## Al<sub>0.67</sub>Sc<sub>0.33</sub>N (wurtzite), Ga content 16.7% of cation sites, cell relaxed to zero stress, single Al<sub>24</sub>Sc<sub>16</sub>Ga<sub>8</sub>N<sub>48</sub> SQS, all units switched together via the layered hexagonal phase
r2SCAN results
remark: the same calculation in r2SCAN+rVV10 missed its lab check; real films switch at far lower fields
theoretical intrinsic coercivity from the steepest slope of the polarization-reversal path, forward: 16.4 MV/cm
backward-switching intrinsic E<sub>c</sub>, from the steepest gradient of the energy–polarization path: 16.4 MV/cm

## a 5-atom Ta cluster on monolayer h-BN, unreacted with the surface
PBEsol results
remark: the same calculation in r2SCAN+rVV10 missed its lab check
energy of the heaped or upright form less the flat-lying form: -0.94 eV

## gas-phase dissociative ionization e⁻ + IrCp(CO)(OH2) → Ir(CO)(OH2) + Cp⁺ + 2 e⁻
PBE0-D3(BJ)//ωB97X-D3(BJ) results
remark: not checked against measurements
thermochemical threshold at 0 K: 11.09 eV

## rutile SnO2 in P42/mnm, Ta on Sn's site, charge +1
r2SCAN results
remark: such values missed their lab check, which had only other elements
Sn 3d ΔBE (initial state, defective minus perfect crystal, 2-atom average at 3.2 Å from the defect center): 0.55 eV
Sn 3d ΔBE (initial state, defective minus perfect crystal, 3-atom average at 3.7 Å from the defect center): 0.35 eV

## amorphous In2O3, O atom (bonded to 3 In; 3.46 Å from the defect) at an O vacancy holding two H (charge 0; as two H on metals; the missing O was bonded to 4 In; nearest metals In at 2.0 Å, In at 2.1 Å, In at 2.9 Å, In at 3.2 Å and In at 3.6 Å)
LAK on r2SCAN geometries results
remark: such values missed their lab check; a learned potential made the glass; the structure isn't a minimum in HSE06
nuclear quadrupole coupling constant C_Q of ¹⁷O: 3.95 MHz

## Si(100)-(2×1) surface with two H per dimer (one on each atom) versus an amorphous SiO<sub>2</sub> surface with 4.1 OH sites per nm², initial uptake of MoO2Br2 with no inhibitor, at 10 Pa precursor
transition-state theory on optB88-vdW//r2SCAN+rVV10 (no better than guessing on published processes) results
remark: r2SCAN+rVV10 missed its lab check on sticking probabilities; first steps on ideal surfaces, not a film's selectivity; one patch of a glass that a learned potential made; the limits are for a further step that takes 1 s or no time; the slab has a lower form; this approach missed its lab check on selectivity
lower limit on log10 of the uptake rate on H-terminated Si normalized to that on SiO<sub>2</sub> at 250 °C: -6.8
lower limit on log10 of the uptake rate on H-terminated Si normalized to that on SiO<sub>2</sub> at 400 °C: -5.6
lower limit on log10 of the uptake rate on H-terminated Si normalized to that on SiO<sub>2</sub> at 550 °C: -6.6
upper limit at 250 °C of log10(uptake rate on H-terminated Si / uptake rate on SiO<sub>2</sub>): -2.5
upper limit at 400 °C of log10(uptake rate on H-terminated Si / uptake rate on SiO<sub>2</sub>): -1.8
upper limit at 550 °C of log10(uptake rate on H-terminated Si / uptake rate on SiO<sub>2</sub>): -1.4

## rhodium silicide in Pnma, No. 62, N trapped at a vacancy of Rh, N coordination: 3 Si + 1 Rh, vacancy E<sub>f</sub> included, N ref.: NH<sub>3</sub> with H<sub>2</sub> evolved, Rh ref.: pure element
r2SCAN results
remark: not checked against measurements
dissolution energy neglecting zero-point vibrations: 3.84 eV
ZPE-corrected solution energy: 3.42 eV

## an α-In2Se3-type monolayer of In2S3, at +1% biaxial strain, relaxed from a polar start, fourfold metal below and sixfold above
HSE06 on r2SCAN+rVV10 geometries results
remark: not checked against measurements
valence band edge relative to the vacuum level above the top surface (at 0.29 of the distance from Γ to M): -7.787 eV
Γ-point CB edge position vs. top vacuum level: -5.754 eV

## gas-phase dissociation Ta(OEt)3 → Ta(OEt)2 + OEt
r2SCAN-D4//ωB97X-D3(BJ) results
remark: not checked against measurements; a ground state's spin is unsure; a structure keeps a stray imaginary mode
bond dissociation energy D_0: 4.62 eV

## dysprosium(III) oxide in Ia-3, No. 206, As replacing Dy (As<sub>Dy</sub>), Wyckoff 8a site, 6-fold coordinated by O, mean neighbour distance 2.28 Å
HSE06 results
remark: the host's gap may be too narrow; 4f levels left out
ε(2+/0) − E<sub>v</sub>: 2.67 eV
E<sub>c</sub> − ε(2+/0): 2.80 eV
ε(0/2-) − E<sub>v</sub>: 4.50 eV
E<sub>c</sub> − ε(0/2-): 0.98 eV

## an isolated pair of neutral S and Ru atoms, lowest electronic state found, head-on collision, by centre-of-mass energy
scalar-relativistic Hartree-Fock results
remark: not checked against measurements
distance of closest approach at 1000 eV: 0.545 Å
distance of closest approach at 3000 eV: 0.3725 Å

## gaseous Zn(OH)(iPr-amd), name: (N,N'-diisopropylacetamidinato)(hydroxo)zinc
ωB97M-V//ωB97X-D3(BJ) results
remark: not checked against measurements; the ion is at best metastable; a dipole-bound anion wouldn't show in this basis
AEA: -0.23 eV

## gas-phase ionizing electron–TiH<sub>3</sub> collision yielding H + TiH<sub>2</sub>⁺ + 2e with the ion in a rearranged structure
ωB97M-V//ωB97X-D3(BJ) results
remark: not checked against measurements
thermochemical threshold at 0 K: 9.43 eV

## wurtzite CoO(0001) with 5.7 bridging OH per nm² (a model of cobalt's native oxide), inhibitor layer of aniline (bound by aniline + OH* → C6H6N* + H2O), 1.40 nm² cell
HSE06-D3(BJ)//r2SCAN+rVV10 results
remark: r2SCAN+rVV10 missed its lab check on layers' densities and losses
mean reaction energy of the molecules added between 0 and 0.7 per nm²: -0.02 eV
mean reaction energy of the molecules added between 0.7 and 1.4 per nm²: -0.08 eV
mean reaction energy of the molecules added between 1.4 and 2.1 per nm²: -0.13 eV
mean reaction energy of the molecules added between 2.1 and 2.8 per nm²: -0.12 eV
mean reaction energy of the molecules added between 2.8 and 3.6 per nm²: 0.20 eV
mean reaction energy of the molecules added between 3.6 and 4.3 per nm²: 0.56 eV

## single gas-phase pair of neutral Ne and Ti atoms, b = 0 trajectory on the lowest electronic state found, as a function of relative translational energy
scalar-relativistic r2SCAN results
remark: not checked against measurements; r2SCAN's free Ti atom has a configuration that isn't the lowest in CCSD(T)
distance of closest approach at 1 eV: 1.891 Å
distance of closest approach at 3 eV: 1.635 Å
distance of closest approach at 10 eV: 1.361 Å
distance of closest approach at 30 eV: 1.106 Å
distance of closest approach at 100 eV: 0.810 Å

## tetragonal (P42/nmc) HfO2 with Sc on 6.25% of the cation sites and compensating vacancies on 1.56% of the O sites, clamped to the polar phase's (111) plane at -1% biaxial strain, in its own lowest orientation, one quasi-random Hf30Sc2O63 cell
r2SCAN+rVV10 results
remark: not checked against measurements; the tetragonal cell is distorted, and is tetragonal only on average
shortest pseudocubic lattice parameter: 5.072 Å
intermediate axis length of the pseudocubic unit cell: 5.076 Å
long-axis lattice parameter of the pseudocubic cell: 5.142 Å